Simulation summary

r²SCAN+rVV10 predicts that a (-201)-cut slab of θ-Al2O3 (C2/m) with 2 cationic layers and vacuum on both sides (indexed with a = 11.8 Å, b = 2.9 Å, c = 5.6 Å, no adsorbates) (remark: not checked against measurements; the film left that phase as it relaxed, and what it became depends on the search) has a cation layer 1 effective coordination number (layers numbered from the higher-vacuum-level side) of 4.2 and a cation layer 2 effective coordination number (layers numbered from the higher-vacuum-level side) of 4.5.
r²SCAN+rVV10 predicts that one H2 molecule in a-SiCN:H with 21 at.% H (modeled as Si46N32C26H28) (at the bottleneck of one cell, ring of 6 Si, 4 C and 2 N atoms, centered 1.34 Å from the nearest atom of the unperturbed glass, shortest contact H–H 1.66 Å) (remark: not checked against measurements; the glass is a bond-switching model; for the intact gas, which may also react with the glass) has an energy barrier for permeation from the gas phase to the highest saddle point on the most favourable path through the glass of 1.67 eV, a diffusion barrier (highest point on the lowest-barrier path through the glass, relative to the lowest-energy site) of 1.83 eV and a ZPE correction to the permeation barrier of 0.18 eV.
DFT-r2SCAN gives wurtzite AlN with Sc on 16.7% of the cation sites (stress-free, one quasi-random Al40Sc8N48 cell) an ε⊥(0) relative to c at fixed strain of 8.64 and a clamped static relative permittivity along the c axis of 10.94.
PBEsol with spin–orbit coupling + Landauer transport predicts that the bcc Mo(110) / I4/mmm Pt2Si(112) junction (lower crystal first, 6:2 ratio of surface cells, max. strain 2.9%, 16° between close-packed directions of adjacent crystals) (remark: the same calculation in r2SCAN missed its lab check on sharp joins of pure metals; an idealized interface) has an ASR (area-specific resistance) of 2.06 fΩ m², an average reflection probability R for electrons incident from the lower Mo side of 72.8 %, a R̄ (incident from the upper Pt2Si) of 57.3 % and an area-normalized Landauer conductance of 0.3153 ×10¹⁵ S/m².
PBE0-D3(BJ) on r²SCAN+rVV10 geometries predicts that the reaction P-O + HCl → P-Cl + H-O of one molecule with one P-O bond in P-doped amorphous SiO2 (PSG) with eight Si atoms for every P atom (simulation cell Si32P4O74) (at a representative 1.57 Å P–O bond, attacked P coordinated by 4 O, leaving O by 1 P and 1 Si, P–O–Si angle 122°) (remark: the glass is a bond-switching model) has a calculated zone-center band gap of the bare supercell before adding the molecule of 7.85 eV, a calculated cell bandgap at the Γ point with the molecule adjacent, prior to reaction of 7.86 eV, a calculated supercell bandgap at the Γ point in the transition state of 6.29 eV and a calculated Γ-point band gap of the product supercell of 7.65 eV.
one-shot HSE06 on r²SCAN+rVV10 orbitals and geometries gives a free-standing (111) film of 5 cation layers cut from polar orthorhombic (Pca21) Hf0.5Zr0.5O2 (polar axis c, Hf and Zr in alternate planes, with 4 HF taken up on each face per 45 Å² cell) (remark: not checked against measurements; some molecules are loosely bound and turn easily; sensitive to the arrangement of H) an ionisation energy change ΔIE from the bare film (bulk band-edge reference, two-face average) of -0.03 eV.
HSE06+rVV10 on r²SCAN+rVV10 geometries predicts that one W atom on free-standing pristine monolayer 1H-WSe2 (remark: not checked against measurements; assumes that the spin changes freely; a lower state that displaces an atom of the sheet isn't counted) has an energy barrier for passing through the monolayer from its lowest-energy site of 2.52 eV.
LAK gives Cd2Au4Ca in I4/mmm, No. 139 (r2SCAN-relaxed structure) a ⟨vF⟩ of 10.4 ×10⁵ m/s.
DFT (LDA) predicts that wurtzite GaN with In on 33.3% of the cation sites ((0001) film at -2% biaxial strain, one quasi-random Ga32In16N48 cell, single domain) (remark: the same calculation in r2SCAN+rVV10 missed its lab check) has a clamped-film piezoelectric coefficient d33,f along the film normal of 1.97 pm/V.
r²SCAN+rVV10 predicts that the 180° domain wall on the (10-10) plane in wurtzite CdS (zigzag inversion domain wall, IDB* model) (remark: not checked against measurements; small changes of the gap are unreliable) has a calculated energy gap (of a single domain, on the supercell's k-mesh) of 1.61 eV, a calculated energy gap (with the walls, on the supercell's k-mesh) of 1.63 eV, a valence-band edge shift with respect to the single domain of 0.01 eV and a change in conduction band minimum from the single-domain value of 0.03 eV.
HSE06 on r²SCAN geometries gives an O atom (bonded to 1 In, 1 Ga and 2 Zn; 3.04 Å from the defect) at an O vacancy (charge +2; the missing O was bonded to 3 In and 1 Zn; nearest metals In at 2.4 Å, In at 2.5 Å, Zn at 2.7 Å, In at 2.9 Å and Zn at 3.1 Å) in amorphous In-Ga-Zn-O (In:Ga:Zn = 5:1:6) (remark: such values missed their lab check; a learned potential made the glass) a ¹⁷O quadrupolar coupling constant C_Q of 4.76 MHz.
optB88-vdW//r²SCAN+rVV10 gives the reaction O-H* + MoO2Cl2 → O-MoO2Cl* + HCl at a full inhibitor layer of ethanol (bound by EtOH + OH* → C2H5O* + H2O; 3.4 per nm²) on native oxide of tungsten, modeled as amorphous WO3 with 4.1 OH per nm² (lateral cell area: 1.46 nm²) (remark: not checked against measurements; one patch of a glass that a learned potential made) a transition-state energy relative to the separated reactants of 0.23 eV, an activation barrier from the adsorbed state of 1.05 eV, a ΔETS, inhibited minus uninhibited surface, each at its best site of 0.50 eV, an energy of the adsorbed products relative to the separated reactants of -0.16 eV and a reaction energy to the fully separated products, referenced to the separated reactants of 0.19 eV.